Calculated properties

orthorhombic BaO3 [Aea2] | r2SCAN | E_f: -1.52 eV per atom
hexagonal Sn5NiY3 [P-62m] | LDA (remark: doubtful: it includes the strain energy of another functional's geometry) | E_f: -0.62 eV per atom
monoclinic ordered Cd0.5Hg0.5In4Sb4Se [Cm] | optPBE-vdW | E_f: -0.14 eV per atom
rhombohedral Sc3Zn5MgAs6 [R3] | HSE06 (remark: doubtful: it includes the strain energy of another functional's geometry) | E_f: -0.64 eV per atom